Computed values

Cobalt in an interstitial position in ordered In0.25Al0.75As (space group P-43m) (alloy with an ordered atomic arrangement) was studied in HSE06 (remark: a lower state may be missing; less sure for a partly filled d or f shell; this method missed its lab check), where its transition level above valence band (+1/0) equals 2.02 eV and its transition level below conduction band (+1/0) equals 0.13 eV.
wurtzite Al0.75Sc0.25N co-doped with Zn (8.33% of cation sites) and Hf (8.33% of cation sites) (no applied stress, one quasirandom Al28Sc12Hf4Zn4N48 supercell, single-domain homogeneous reversal by way of the h-BN-type structure) was studied in HSE06 on r2SCAN+rVV10 geometries, where its theoretical band gap (at the transition state) equals 2.70 eV.
Within LAK on r2SCAN geometries, an O atom (bonded to 2 In and 2 Zn; 3.52 Å from the defect) at interstitial H (charge +1; as a hydroxyl; nearest metals Zn at 2.4 Å, In at 2.6 Å, Zn at 2.8 Å, In at 2.9 Å and In at 2.9 Å) in amorphous In-Zn-O with In:Zn = 2:1 (remark: such values missed their lab check; a learned potential made the glass) is found to have a quadrupole coupling C_Q of ¹⁷O of 1.43 MHz.
Within r²SCAN, interstitial hydrogen in amorphous indium silicon zinc oxide (In:Si:Zn = 3:1:2) (-1 charge state, OH with O bonded to In×2 (2.16/2.21 Å), d(H···O) = 1.9 Å to the next O) (remark: a learned potential made the glass; this method's wavenumbers just missed their lab check) is found to have a harmonic O-H stretch wavenumber of 3539 cm-1, a O-H bond length of 0.975 Å and a Bader charge of H of 0.58 e.
H + W(CH3)6 → H2 + W(CH2)(CH3)5 (abstraction, gas phase) was studied in transition-state theory with Eckart tunneling on PW6B95-D3(BJ)//ωB97X-D3(BJ) (remark: not checked against measurements), where its log10 of the rate constant in cm³ molecule⁻¹ s⁻¹ (100 °C, high-pressure limit) equals -12.4, its log10 of the rate constant in cm³ molecule⁻¹ s⁻¹ (200 °C, high-pressure limit) equals -12.0, its log10 of the rate constant in cm³ molecule⁻¹ s⁻¹ (300 °C, high-pressure limit) equals -11.7 and its log10 of the rate constant in cm³ molecule⁻¹ s⁻¹ (400 °C, high-pressure limit) equals -11.5.
Within PBEsol, the solute Pb on the (110) surface of Mo (space group Im-3m) (unreconstructed, with the step along [1-11], on the vicinal (5 4 -1) surface with terraces 11.5 Å wide, one Pb per 8.1 Å of step, relative to Pb in place of a top-layer Mo atom in the terrace's middle) (remark: not checked against measurements; the guest largely left this site as it relaxed) is found to have a site energy (in place of a top-layer Mo atom at the step's foot) of 1.49 eV.
The band of the twist of SiH2 bonded to three Ir (one mode per cell) at the reacting site before the step SiH3* → SiH2* + H* (earlier: SiH4 dissociates at its bond to H) on bare Ir(111) (1.0 nm² cell) was studied in r2SCAN+rVV10 (remark: such values missed their lab check in r2SCAN+rVV10; one H had left the Si atom beforehand, which the equation doesn't show), where its harmonic wavenumber equals 504 cm-1 and its harmonic wavenumber with D in place of H equals 357 cm-1.
An In atom (bonded to 6 O; 3.02 Å from the defect) at an O vacancy holding two H (charge 0; as two H on metals; the missing O was bonded to 1 In and 2 Ga; nearest metals Ga at 1.9 Å, Ga at 2.0 Å, In at 2.5 Å, In at 3.1 Å and In at 3.3 Å) in amorphous In-Ga-O with In:Ga = 2:1 was studied in HSE06 on r2SCAN geometries (remark: such values missed their lab check, which had only other elements; a learned potential made the glass; the sign means little, as η is near 1), where its quadrupole coupling C_Q of ¹¹⁵In equals 227 MHz.